Crystal	Space group	Theory	Calculated least direct gap [eV]
Sr4Ta2O9	P-3c1	r2SCAN	4.71